* non-crystalline SiO<sub>2</sub> with 4.1 surface OH groups per square nanometer, reaction O-[C4H12NSi]* + MoO2Br2 → O-MoOBr2(O[C4H12NSi])* at a full inhibitor layer of bis(dimethylamino)dimethylsilane (bound by SiMe2(NMe2)2 + H* → SiC4H12N* + C2H7N; 2.1 per nm²), A = 1.45 nm², P = 10 Pa: transition-state theory on rev-vdW-DF2//r2SCAN+rVV10 (remark: not checked against measurements; one patch of a glass that a learned potential made; the slab has a lower form; with estimated vibrations) log10 of the rate constant from the adsorbed state in s⁻¹ at 400 °C -1.0
* the gas-phase dissociative electron attachment e⁻ + GeMe(CF3) → GeMe + CF3⁻: PBE0-D3(BJ)//ωB97X-D3(BJ) (remark: not checked against measurements) thermodynamic threshold (T = 0 K) 1.15 eV
* amorphous In-Ga-Zn oxide (In:Ga:Zn = 5:1:3), O atom (bonded to 2 In and 2 Zn; 2.99 Å from the defect) at interstitial H (charge -1; as H on metal; nearest metals In at 1.8 Å, Ga at 2.0 Å, Ga at 2.6 Å, Zn at 2.8 Å and In at 3.4 Å): HSE06 on r2SCAN geometries (remark: such values missed their lab check; a learned potential made the glass; usually not the lowest form at this charge) C_Q(¹⁷O) -2.69 MHz
* non-crystalline Ta<sub>2</sub>O<sub>5</sub> with 4.7 surface OH groups per square nanometer, tricarbonyl(trimethylenemethane)ruthenium adsorbed on a full inhibitor layer of ethanol (bound by EtOH + OH* → C2H5O* + H2O; 4.7 per nm²), less one molecule per cell,, A = 1.27 nm², P = 10 Pa: transition-state theory on optB88-vdW//r2SCAN+rVV10 (remark: not checked against measurements; one patch of a glass that a learned potential made; the slab has a lower form; with estimated vibrations) log10(equilibrium coverage) of the molecularly adsorbed species at 250 °C, as a fraction of sites and with reactions neglected -6.7
* amorphous InGaZnO4, O atom (bonded to 3 In; 3.78 Å from the defect) at interstitial H (charge -1; as H on metal; nearest metals In at 1.8 Å, In at 1.8 Å, Ga at 2.7 Å, Ga at 3.1 Å and In at 3.2 Å): DFT (r2SCAN) (remark: not checked against measurements; a learned potential made the glass; usually not the lowest form at this charge; without the cell's charged background, about 0.2 eV higher per unit of positive charge; with the core hole its sign may differ) initial-state ΔBE(O 1s) vs. the O mean in the defect-free film -0.44 eV, initial-state O 1s core-level binding energy shift relative to the same atom in the defect-free structure -0.01 eV
* elementary step SiH<sub>4</sub>* → SiH<sub>3</sub>* + H* at the Ni/Si-terminated (111) surface of NiSi: rev-vdW-DF2 (remark: not checked against measurements) reaction energy for separately adsorbed reactants and products -1.21 eV
* interstitial O in amorphous In-Ga-Zn oxide (In:Ga:Zn = 2:1:3), at a site where it rests at charge 0 as a peroxide ion, with O bonded to Zn at 2.14 Å, In at 2.27 Å, In at 2.34 Å, and O bonded to Zn at 2.06 Å, Zn at 2.07 Å, Ga at 2.23 Å: hybrid DFT (HSE06) (remark: a learned potential made the glass; not checked against measurements, and a related check on crystals missed; the RPA puts such levels lower in energy; one site in one model; includes a lasting rearrangement of the glass) (0/2−) charge transition level below the CBM 0.16 eV
* amorphous In-Ga-Zn-O (In:Ga:Zn = 1:1:2), H atom (neighbours Zn at 1.69 Å (which has 3 O), Zn at 1.75 Å (4 O); nearest O at 2.53 and 2.77 Å) at an O vacancy holding two H (charge +1; as two H on metals; the missing O was bonded to 1 In and 3 Zn; nearest metals Zn at 1.8 Å, Zn at 2.1 Å, In at 2.1 Å, Zn at 2.6 Å and Zn at 3.5 Å): HSE06 on r2SCAN geometries (remark: a learned potential made the glass; this form is never the stable one in HSE06) isotropic hyperfine coupling a<sub>iso</sub>(¹H) 456 MHz, principal value of A(¹H) with the smallest magnitude 454 MHz, ¹H HFCC (intermediate-magnitude principal component) 455 MHz, ¹H hyperfine coupling tensor principal component (largest in magnitude) 459 MHz
* OH-terminated wz-CoO(0001), 5.7 bridge-bonded OH per nm², a model for cobalt's native oxide, H2 adsorbed, A = 1.40 nm², P = 10 Pa: transition-state theory on optB88-vdW//r2SCAN+rVV10 (remark: not checked against measurements; this method nearly closes the oxide's gap) log10(equilibrium coverage) of the molecularly adsorbed species at 250 °C, as a fraction of sites and with reactions neglected -7.9
* Si<sub>40</sub>C<sub>44</sub>H<sub>60</sub> model of a-SiC:H at 42 at% H, reaction Si-Si + H2 → Si-H + H-Si of one molecule with one Si-Si bond, at one 2.4 Å bond picked as typical, with the attacked Si bonded to 3 C and 1 Si, and the leaving Si to 1 H, 1 C and 2 Si at angles of 106°, 107° and 115° to the bond, at the transition state: r2SCAN+rVV10 (remark: the glass is a bond-switching model; other bonds change too; the highest of 2 saddles; a higher saddle may lie on the way) net charge on the attacked Si by Bader partitioning 2.54 e, AIM charge on the departing silicon atom 1.58 e, QTAIM charge of the molecule's attacking H atom -0.59 e, transferred-H Bader charge -0.54 e
* ordered Ge<sub>0.25</sub>Si<sub>0.75</sub> [P-4m2, no. 115], Ta<sub>i</sub>, chemically ordered alloy: DD-RSH-CAM (remark: a lower state may be missing; a charge may not be stable; this method missed its lab check) highest stable charge state 2 e
* AlN(0001), with NH2 on three in four of the top Al atoms and NH3 on the rest, trichloro(cyclopentadienyl)hafnium adsorbed, 1.00 nm² cell: r2SCAN+rVV10 (remark: not checked against measurements; the polar slab has an unscreened field) energy of molecular adsorption, with negative values meaning bound -0.65 eV